We ran DFT-PBEsol on Ga3As2PO12 in C2 and found that its mean electron mass is 0.49 m_e.

When a 2D slab of CrBiS2Br2 in Pmm2 (2 monolayers) is calculated with rev-vdW-DF2, the mean distance to the nearest neighbour is 2.592 Å, the height between the outermost atoms is 14.65 Å and the mean spacing of the layers is 8.354 Å.